Li8Ge2SO7 (Pm) was studied in DFT (PBE), where its mean separation ⟨d⟩ between oxygen and its 5 closest neighbors equals 1.988 Å and its mean separation ⟨d⟩ between sulfur and its 5 closest neighbors equals 2.298 Å.